First-principles data

At the PET-OMat-S (machine-learned potential) level, the hafnium manganese nitride Hf3MnN in Cmcm, orthorhombic shows a bulk modulus of 166 GPa.